With DFT-r2SCAN, we obtain for orthorhombic ZrCuZn5 in Pnma a ΔE_f of -0.17 eV per atom.
Calculations on monoclinic Dy2Tm3S6 in C2/m with DFT-r2SCAN yield a ΔE_f of -2.36 eV per atom.
With DFT-r2SCAN, we obtain for the (100) surface of Fe3Si2O8 in P21/c a specific surface energy of 0.76 J/m².
With DFT-r2SCAN, we obtain for LaCuS2 in P21/c a crystallographic density D_x of 5.33 g/cm^3, an energy relative to the most stable decomposition products of 12 meV/atom and a cohesive energy E_c of 5.13 eV per atom. Experimentally, LaCuS2 (P21/c) has a density of 5.3 g/cm³ (monoclinic, single crystal, X-ray density).